Computed values

| formula | symmetry | functional | remark | formation energy [eV per atom] |
|---|---|---|---|---|
| Mo4SeTe7 | P3m1 | r2SCAN meta-GGA | doubtful: it includes the strain energy of another functional's geometry | -0.36 |
| SnGe$_4$SiN$_8$ | C2/m | DFT (PBE) | - | 0.02 |